First-principles data

Ir/Ir(111), single adatom at a B-type step by transition-state theory on r²SCAN+rVV10 (remark: this method missed its lab check on barriers) -> rate per path of descending the step by a hop (25 °C) 460000 s⁻¹, rate per path of descending the step by a hop (100 °C) 9.5e+06 s⁻¹, rate per path of descending the step by a hop (250 °C) 3e+08 s⁻¹, rate per path of descending the step by a hop (400 °C) 2.1e+09 s⁻¹
a single Rh adatom at an A step (with a square microfacet), with Co in every second site of its edge, of Rh(111) by transition-state theory on PBEsol (remark: the same calculation in r2SCAN+rVV10 missed its lab check on barriers; the added element's arrangement is assumed) -> rate per path of descending the step by a hop (25 °C) 24 s⁻¹, rate per path of descending the step by a hop (100 °C) 3700 s⁻¹, rate per path of descending the step by a hop (250 °C) 1.1e+06 s⁻¹, rate per path of descending the step by a hop (400 °C) 2.8e+07 s⁻¹